First-principles data

r2SCAN+rVV10 with HSE06 band edges gives N_Se in Y2Se3 (space group Fddd) (32h site at (0.12, 0.37, 0.21), under the most favorable growth conditions for the defect) (remark: further charges may be stable) an E_f(q = +1, E_F = E_VBM) of 2.69 eV, an E_f(q = 0, E_F = E_VBM) of 2.54 eV and an E_f(q = -1, E_F = E_VBM) of 2.59 eV.
r2SCAN with HSE06 band edges predicts that Na_Pr in NaPr(SeO4)2 (space group P-1) (in equilibrium with the host's decomposition products) (remark: further charges may be stable) has an E_f(q = -1, E_F = E_VBM) of 4.31 eV and an E_f(q = -2, E_F = E_VBM) of 6.59 eV.
r2SCAN+rVV10 with HSE06 band edges predicts that Pt on Rb's site in Rb2Pt3S4 (space group Fmmm) (in the growth that favours it most) has an E_f(q = -1, E_F = E_VBM) of 3.48 eV.
r2SCAN with HSE06 band edges gives interstitial Zn in Mg4ZnO5 (space group C2/m) (in the growth that favours it most) (remark: further charges may be stable) an E_f(q = +2, E_F = E_VBM) of 0.19 eV, an E_f(q = +1, E_F = E_VBM) of 4.03 eV and an E_f(q = 0, E_F = E_VBM) of 8.36 eV.
r2SCAN with HSE06 band edges gives La_Zr in pyrochlore-type La2Zr2O7 (at the allowed chemical potentials that minimize its formation energy) an E_f(q = +2, E_F = E_VBM) of 0.16 eV, an E_f(q = 0, E_F = E_VBM) of 2.02 eV, an E_f(q = -1, E_F = E_VBM) of 3.04 eV and an E_f(q = -2, E_F = E_VBM) of 7.82 eV.
r2SCAN+rVV10 with HSE06 band edges gives Sb vacancy in InAl3Sb4 (space group P-43m) (in the growth that favours it most) (remark: further charges may be stable) an E_f(q = +3, E_F = E_VBM) of 2.90 eV, an E_f(q = +2, E_F = E_VBM) of 2.88 eV, an E_f(q = +1, E_F = E_VBM) of 2.49 eV, an E_f(q = 0, E_F = E_VBM) of 3.07 eV, an E_f(q = -1, E_F = E_VBM) of 3.63 eV and an E_f(q = -2, E_F = E_VBM) of 4.97 eV.
r2SCAN with HSE06 band edges predicts that Ga on Ge's site in β-Ge3N4 (space group P63/m) (in equilibrium with the phases into which the crystal would decompose) (remark: further charges may be stable) has an E_f(q = +1, E_F = E_VBM) of 2.00 eV, an E_f(q = 0, E_F = E_VBM) of 1.80 eV and an E_f(q = -1, E_F = E_VBM) of 2.81 eV.
r2SCAN with HSE06 band edges gives v_Li in LiTlNd2Mo4O16 (space group C2/c) (at the allowed chemical potentials that minimize its formation energy) (remark: further charges may be stable) an E_f(q = 0, E_F = E_VBM) of 1.35 eV and an E_f(q = -1, E_F = E_VBM) of 2.33 eV.